Simulation summary

AlInMnO4 (space group Imma) by r²SCAN → net magnetic moment μ 0.00 μB per atom